We ran PBEsol on ordered MgS0.25Se0.5Te0.25 (P-4m2) and found that its shear modulus (VRH average) is 14.11 GPa, its isotropic Young's modulus in the Voigt–Reuss–Hill (VRH) scheme is 38.42 GPa, its C11 is 71.78 GPa, its C12 is 29.39 GPa and its C13 is 41.23 GPa. When Mo3Pt2Ta3 (R32) is calculated with EAM (force field), the shear modulus (VRH average) is 81.89 GPa, the isotropic Young's modulus in the Voigt–Reuss–Hill (VRH) scheme is 219.7 GPa, the largest normal-mode wavenumber at the simulation cell's Brillouin-zone center is 287.9 cm^-1, the energy relative to the composition-weighted average of Mo3Pt and Ta3Pt in their Pm-3n forms is -56.64 meV/atom, the Poisson's ratio (Voigt–Reuss–Hill average) is 0.342 and the polycrystalline P-wave velocity is 4.766 km s⁻¹. When F6SnSr (R-3) is calculated with r2SCAN, the shear modulus (VRH average) is 7.15 GPa, the isotropic Young's modulus in the Voigt–Reuss–Hill (VRH) scheme is 11.80 GPa, the C11 is 13.00 GPa, the C12 is -9.35 GPa and the C13 is 2.51 GPa. When ordered Mg0.5Zn0.5Se0.75Te0.25 (Cm) is calculated with PET-OMAD-S (machine-learned potential), the shear modulus (VRH average) is 17.93 GPa, the isotropic Young's modulus in the Voigt–Reuss–Hill (VRH) scheme is 47.95 GPa, the Poisson's ratio (Voigt–Reuss–Hill average) is 0.337, the polycrystalline P-wave velocity is 4.075 km s⁻¹, the shear sound speed (polycrystalline) is 2.020 km s⁻¹ and the Debye characteristic temperature from elastic data is 228.8 K. When CsSrH2F (P4/mmm) is calculated with SOGGA, the shear modulus (VRH average) is 17.66 GPa, the isotropic Young's modulus in the Voigt–Reuss–Hill (VRH) scheme is 43.44 GPa, the C11 is 49.52 GPa, the C12 is 5.57 GPa and the C13 is 11.88 GPa. When ordered Ga1.5Al1.5BSb4 (R3m) is calculated with PBEsol, the shear modulus (VRH average) is 32.93 GPa, the isotropic Young's modulus in the Voigt–Reuss–Hill (VRH) scheme is 83.34 GPa, the C11 is 102.9 GPa, the C12 is 36.76 GPa, the C13 is 31.53 GPa and the C33 is 128.7 GPa. We ran PET-OMAD-S (machine-learned potential) on ordered Hf0.25Ti0.75S2 (R-3m) and found that its shear modulus (VRH average) is 29.76 GPa, its isotropic Young's modulus in the Voigt–Reuss–Hill (VRH) scheme is 74.11 GPa, its largest normal-mode wavenumber at the simulation cell's Brillouin-zone center is 363.1 cm^-1, its Poisson's ratio (Voigt–Reuss–Hill average) is 0.245, its polycrystalline P-wave velocity is 4.618 km s⁻¹ and its shear sound speed (polycrystalline) is 2.683 km s⁻¹. When Y2NBi (P4/nmm) is calculated with MACE-MPA-0 (machine-learned potential), the shear modulus (VRH average) is 32.45 GPa, the isotropic Young's modulus in the Voigt–Reuss–Hill (VRH) scheme is 85.44 GPa, the C11 is 126.0 GPa, the C12 is 103.7 GPa, the C13 is 27.03 GPa and the C33 is 140.7 GPa. We ran PET-OMat-S+D3(BJ) (machine-learned potential) on ordered Mg0.5Cd0.25Zn0.25Te (P-4m2) and found that its shear modulus (VRH average) is 13.47 GPa, its isotropic Young's modulus in the Voigt–Reuss–Hill (VRH) scheme is 36.28 GPa, its C11 is 62.27 GPa, its C12 is 21.55 GPa, its C13 is 34.10 GPa and its C33 is 50.98 GPa. When YZnSi (I41md) is calculated with SevenNet-l3i5 (machine-learned potential), the shear modulus (VRH average) is 39.09 GPa, the isotropic Young's modulus in the Voigt–Reuss–Hill (VRH) scheme is 101.7 GPa, the C11 is 127.2 GPa, the C12 is 56.53 GPa, the C13 is 61.55 GPa and the C33 is 154.9 GPa. When ScMnCuPt (F-43m) is calculated with MACE-MPA-0 (machine-learned potential), the shear modulus (VRH average) is 30.43 GPa, the isotropic Young's modulus in the Voigt–Reuss–Hill (VRH) scheme is 83.67 GPa, the C11 is 123.5 GPa, the C12 is 105.3 GPa, the C44 is 64.25 GPa and the Poisson's ratio (Voigt–Reuss–Hill average) is 0.375. When AlFe2Zr2 (Immm) is calculated with EAM (force field), the shear modulus (VRH average) is 36.42 GPa, the isotropic Young's modulus in the Voigt–Reuss–Hill (VRH) scheme is 100.3 GPa, the Poisson's ratio (Voigt–Reuss–Hill average) is 0.378, the polycrystalline P-wave velocity is 5.371 km s⁻¹, the shear sound speed (polycrystalline) is 2.382 km s⁻¹ and the Debye characteristic temperature from elastic data is 313.6 K. When AgNaS (F-43m) is calculated with PET-OMAD-S (machine-learned potential), the shear modulus (VRH average) is 15.30 GPa, the isotropic Young's modulus in the Voigt–Reuss–Hill (VRH) scheme is 41.07 GPa, the C11 is 65.59 GPa, the C12 is 32.11 GPa, the C44 is 14.41 GPa and the Poisson's ratio (Voigt–Reuss–Hill average) is 0.342. When calcium hydride (Fm-3m) is calculated with PET-OMAD-S (machine-learned potential), the shear modulus (VRH average) is 32.98 GPa, the isotropic Young's modulus in the Voigt–Reuss–Hill (VRH) scheme is 79.88 GPa, the energy relative to the Pnma phase is 27.81 meV/atom, the Poisson's ratio (Voigt–Reuss–Hill average) is 0.211, the polycrystalline P-wave velocity is 7.018 km s⁻¹ and the shear sound speed (polycrystalline) is 4.247 km s⁻¹. We ran EAM (force field) on AgTi5 (Cmmm) and found that its shear modulus (VRH average) is 32.00 GPa, its isotropic Young's modulus in the Voigt–Reuss–Hill (VRH) scheme is 86.67 GPa, its Poisson's ratio (Voigt–Reuss–Hill average) is 0.354, its polycrystalline P-wave velocity is 5.149 km s⁻¹, its shear sound speed (polycrystalline) is 2.447 km s⁻¹ and its Debye characteristic temperature from elastic data is 312.8 K. When ordered Zn0.5Cd0.5Se0.25S0.5Te0.25 (Cm) is calculated with PET-OMat-S (machine-learned potential), the shear modulus (VRH average) is 19.54 GPa, the isotropic Young's modulus in the Voigt–Reuss–Hill (VRH) scheme is 51.83 GPa, the largest normal-mode wavenumber at the simulation cell's Brillouin-zone center is 262.4 cm^-1, the energy relative to the composition-weighted average of Zn4SeS2Te and Cd4SeS2Te in their Cm forms is 3.077 meV/atom, the Poisson's ratio (Voigt–Reuss–Hill average) is 0.326 and the polycrystalline P-wave velocity is 3.916 km s⁻¹. We ran PET-OMat-S (machine-learned potential) on Al2SiTe (I-42d) and found that its shear modulus (VRH average) is 28.09 GPa, its isotropic Young's modulus in the Voigt–Reuss–Hill (VRH) scheme is 71.71 GPa, its C11 is 78.74 GPa, its C12 is 39.81 GPa, its C13 is 40.38 GPa and its C33 is 82.53 GPa. When BaNi2O7Sn2 (I4/mmm) is calculated with rigid-ion Morse (force field) (remark: not the ground state), the shear modulus (VRH average) is 90.21 GPa, the isotropic Young's modulus in the Voigt–Reuss–Hill (VRH) scheme is 227.6 GPa, the C11 is 302.8 GPa, the C12 is 128.9 GPa, the C13 is 92.52 GPa and the C33 is 223.8 GPa. When ordered AlSb0.625As0.375 (R3) is calculated with PBEsol, the shear modulus (VRH average) is 33.17 GPa, the isotropic Young's modulus in the Voigt–Reuss–Hill (VRH) scheme is 83.40 GPa, the energy relative to the composition-weighted average of AlAs and AlSb in their Pa-3 forms is 23.60 meV/atom, the Poisson's ratio (Voigt–Reuss–Hill average) is 0.257, the estimated Vickers hardness (empirical correlation) is 5.009 GPa and the polycrystalline P-wave velocity is 4.750 km s⁻¹. When AlGa2Sb4Sc (C2/m) is calculated with MACE-MPA-0 (machine-learned potential), the shear modulus (VRH average) is 12.95 GPa, the isotropic Young's modulus in the Voigt–Reuss–Hill (VRH) scheme is 35.48 GPa, the Poisson's ratio (Voigt–Reuss–Hill average) is 0.370, the polycrystalline P-wave velocity is 3.254 km s⁻¹, the shear sound speed (polycrystalline) is 1.478 km s⁻¹ and the Debye characteristic temperature from elastic data is 170.9 K. When BaMg2O3 (Immm) is calculated with PBEsol, the shear modulus (VRH average) is 66.81 GPa, the isotropic Young's modulus in the Voigt–Reuss–Hill (VRH) scheme is 168.0 GPa, the Poisson's ratio (Voigt–Reuss–Hill average) is 0.257, the polycrystalline P-wave velocity is 6.427 km s⁻¹ and the shear sound speed (polycrystalline) is 3.674 km s⁻¹. When CGe3PbSi3 (Amm2) is calculated with PET-OMAD-S (machine-learned potential), the shear modulus (VRH average) is 20.57 GPa, the isotropic Young's modulus in the Voigt–Reuss–Hill (VRH) scheme is 56.50 GPa, the Poisson's ratio (Voigt–Reuss–Hill average) is 0.373, the polycrystalline P-wave velocity is 4.216 km s⁻¹, the shear sound speed (polycrystalline) is 1.895 km s⁻¹ and the Debye characteristic temperature from elastic data is 238.9 K. We ran SevenNet-0 (machine-learned potential) on AsBa2Ga2P3Sr (Cm) and found that its shear modulus (VRH average) is 14.74 GPa, its isotropic Young's modulus in the Voigt–Reuss–Hill (VRH) scheme is 38.71 GPa, its Poisson's ratio (Voigt–Reuss–Hill average) is 0.313, its polycrystalline P-wave velocity is 3.444 km s⁻¹, its shear sound speed (polycrystalline) is 1.796 km s⁻¹ and its Debye characteristic temperature from elastic data is 199.3 K. We ran PET-OMat-S (machine-learned potential) on Nb2RuCu (P4/mmm) and found that its shear modulus (VRH average) is 62.36 GPa, its isotropic Young's modulus in the Voigt–Reuss–Hill (VRH) scheme is 168.9 GPa, its C11 is 225.9 GPa, its C12 is 180.8 GPa, its C13 is 163.9 GPa and its C33 is 267.3 GPa. We ran PET-OMat-S (machine-learned potential) on Ag4Al (Cmmm) and found that its shear modulus (VRH average) is 20.70 GPa, its isotropic Young's modulus in the Voigt–Reuss–Hill (VRH) scheme is 56.93 GPa, its Poisson's ratio (Voigt–Reuss–Hill average) is 0.375, its polycrystalline P-wave velocity is 3.579 km s⁻¹, its shear sound speed (polycrystalline) is 1.599 km s⁻¹ and its Debye characteristic temperature from elastic data is 202.0 K. When ordered Cd0.75Hg0.25S0.25Te0.75 (Pm) is calculated with PBEsol, the shear modulus (VRH average) is 13.60 GPa, the isotropic Young's modulus in the Voigt–Reuss–Hill (VRH) scheme is 37.01 GPa, the Poisson's ratio (Voigt–Reuss–Hill average) is 0.361, the polycrystalline P-wave velocity is 3.164 km s⁻¹, the shear sound speed (polycrystalline) is 1.476 km s⁻¹ and the Debye characteristic temperature from elastic data is 156.4 K. When AlCaMg (P-62m) is calculated with PET-OMat-S (machine-learned potential), the shear modulus (VRH average) is 15.22 GPa, the isotropic Young's modulus in the Voigt–Reuss–Hill (VRH) scheme is 39.98 GPa, the C11 is 55.39 GPa, the C12 is 25.30 GPa, the C13 is 33.50 GPa and the C33 is 35.15 GPa. We ran EAM (force field) on AgTaZr (P4/nmm) and found that its shear modulus (VRH average) is 42.30 GPa, its isotropic Young's modulus in the Voigt–Reuss–Hill (VRH) scheme is 114.4 GPa, its C11 is 164.9 GPa, its C12 is 119.8 GPa, its C13 is 114.1 GPa and its C33 is 144.9 GPa. When AgAu2Ni (Cm) is calculated with EAM (force field), the shear modulus (VRH average) is 35.97 GPa, the isotropic Young's modulus in the Voigt–Reuss–Hill (VRH) scheme is 99.91 GPa, the largest normal-mode wavenumber at the simulation cell's Brillouin-zone center is 200.0 cm^-1, the energy relative to the composition-weighted average of Au3Ag and Ni3Ag in their Pmm2 forms is -30.02 meV/atom, the Poisson's ratio (Voigt–Reuss–Hill average) is 0.389 and the polycrystalline P-wave velocity is 3.646 km s⁻¹. When BrCuO2Sr2 (R-3m) is calculated with r2SCAN, the shear modulus (VRH average) is 19.89 GPa, the isotropic Young's modulus in the Voigt–Reuss–Hill (VRH) scheme is 52.99 GPa, the C11 is 87.39 GPa, the C12 is 43.62 GPa and the C13 is 33.54 GPa. We ran MACE-MPA-0 (machine-learned potential) on ordered Cd0.5Zn0.5CuO2 (P-42m) and found that its shear modulus (VRH average) is 28.24 GPa, its isotropic Young's modulus in the Voigt–Reuss–Hill (VRH) scheme is 76.84 GPa, its largest normal-mode wavenumber at the simulation cell's Brillouin-zone center is 489.5 cm^-1, its Poisson's ratio (Voigt–Reuss–Hill average) is 0.361, its polycrystalline P-wave velocity is 4.520 km s⁻¹ and its shear sound speed (polycrystalline) is 2.111 km s⁻¹. When PtSiV6 (Pm-3) is calculated with r2SCAN, the shear modulus (VRH average) is 110.8 GPa, the isotropic Young's modulus in the Voigt–Reuss–Hill (VRH) scheme is 285.1 GPa, the C11 is 394.2 GPa, the C12 is 136.9 GPa, the C44 is 100.2 GPa and the Poisson's ratio (Voigt–Reuss–Hill average) is 0.287.